| Formula | Symmetry | Method | Result |
|---|---|---|---|
| MgAuCuSn | F-43m | r²SCAN | near-Fermi-level density of states (DOS, window half-width ≈ 0.2 eV) 0.275 states/eV per atom; average Fermi velocity 9.838 10⁵ m/s; direction-averaged Drude plasma frequency 6.241 eV; direction-averaged resistivity scaling figure of merit (ρ_0λ) 13.48 10⁻¹⁶ Ω m² |
| Cd3HgTe4 | R3m | Stillinger-Weber (force field) | lowest zone-center optical phonon frequency (negative if imaginary) 31.55 cm-1 |